DFT results

Task: estimate the r2SCAN meta-GGA result for Mg2Pd2In (space group P4/mbm).
Answer: abs(C<sub>Q</sub>) for Pd 19.7 MHz, highest NQR transition frequency for Pd 5.69 MHz, principal EFG component V<sub>zz</sub> at the In site 17.9 ×10²¹ V/m², indium electric field gradient (EFG) asymmetry parameter 0.00, abs(C<sub>Q</sub>) for In 333 MHz and highest NQR transition frequency for In 55.5 MHz

Task: estimate the r²SCAN + spin-orbit coupling result for rhombohedral ordered TlIn<sub>0.5</sub>Ga<sub>0.5</sub>Br<sub>3</sub> (space group R-3).
Answer: spin splitting of the valence band 0.00 meV, linear-in-k valence-band spin-splitting parameter 0.00 eV Å, SOC-induced conduction-band spin splitting 0.00 meV and SOC-induced spin-splitting parameter α (conduction band) 0.00 eV Å

Task: estimate the r2SCAN meta-GGA result for monoclinic BeLiKH<sub>4</sub> (space group P2<sub>1</sub>/m).
Answer: b-axis hole effective mass 1.6 m_0, m*<sub>h</sub> (17° off [10−1]) 3.4 m_0 and m*<sub>h</sub> (6° off [101]) 5.2 m_0

Q: What does r2SCAN meta-GGA give for tetragonal InZn<sub>3</sub>Sr<sub>4</sub> (space group I4/mmm)?
A: The worst-axis ρ<sub>0λ</sub> is 21.6 ×10⁻¹⁶ Ω m².

Q: What does r2SCAN meta-GGA give for orthorhombic Zn<sub>3</sub>RhSc<sub>4</sub> (space group Pmmm)?
A: The density of states at the Fermi energy is 0.68 per eV per atom.

Task: estimate the HSE06 hybrid DFT result for triclinic V<sub>3</sub>NaO<sub>6</sub> (space group P-1).
Answer: maximum absolute local magnetic moment on V (atomic-sphere integration) 1.48 μB

Q: What does r²SCAN shifted to the HSE06 gap give for orthorhombic AgP<sub>2</sub>O<sub>6</sub> (space group Cmcm)?
A: The computed energy difference ΔE (absorption onset minus band gap) is 0.04 eV, the direct optical absorption onset E<sub>onset</sub> at 10 μm⁻¹ is 2.46 eV, the α<sub>dir</sub>(589 nm) is 0.00 per μm and the theoretical maximum power conversion efficiency of a 0.5 μm thick solar cell from direct absorption is 13.0 %.

Q: What does r²SCAN+U give for K2FeCl2F2 (space group C2/m)?
A: The electron effective mass along b is 0.85 m_0, the electron effective mass at 4° from the c axis is 1.4 m_0 and the conduction-band effective mass 4° off the bc-plane normal is 4.5 m_0.

Q: What does r2SCAN meta-GGA give for ScHfSi2 (space group Amm2)?
A: The principal EFG component V<sub>zz</sub> at the Sc site is 0.41 ×10²¹ V/m², the scandium electric field gradient (EFG) asymmetry parameter is 0.12, the abs(C<sub>Q</sub>) for Sc is 2.19 MHz, the highest NQR transition frequency for Sc is 0.468 MHz, the principal EFG component V<sub>zz</sub> at the Hf site is 3.25 ×10²¹ V/m² and the hafnium electric field gradient (EFG) asymmetry parameter is 0.62.

Q: What does r2SCAN meta-GGA give for hexagonal AlPdY?
A: The Im ε<sub>inter</sub> at ħω = 3 eV is 12 and the Im ε<sub>inter</sub> at ħω = 5 eV is 6.8.

Q: What does r2SCAN meta-GGA give for tetragonal Cu<sub>2</sub>NaAsSe<sub>4</sub> (space group I-42m)?
A: The formation energy from the elements is -0.4 eV/atom.

Task: estimate the r²SCAN+rVV10 result for 2H-tantalum diselenide.
Answer: m<sub>e</sub>* in the ab plane 0.90 m_0 and electron effective mass along the c axis 6.1 m_0

Q: What does r2SCAN meta-GGA give for monoclinic MoV<sub>9</sub> (space group C2/m)?
A: The net spin moment is 0.0 μB/atom.

Task: estimate the HSE06 hybrid DFT result for LaNiTeO6 (space group C2).
Answer: computed energy gap 2.4 eV

Q: What does r²SCAN+rVV10 give for monoclinic CdSr<sub>2</sub>Cl<sub>6</sub> (space group P2<sub>1</sub>/c)?
A: The ⟨q<sub>Bader</sub>⟩(Sr) is 1.65 e, the ⟨q<sub>Bader</sub>⟩(Cd) is 1.18 e and the ⟨q<sub>Bader</sub>⟩(Cl) is -0.75 e.

Task: estimate the r2SCAN meta-GGA result for orthorhombic MnNiCuSe<sub>4</sub> (space group Imma).
Answer: mean atoms-in-molecules (AIM) basin volume for Cu 14.8 Å3, mean atoms-in-molecules (AIM) basin volume for Ni 10.8 Å3, mean atoms-in-molecules (AIM) basin volume for Mn 10.5 Å3 and mean atoms-in-molecules (AIM) basin volume for Se 24.7 Å3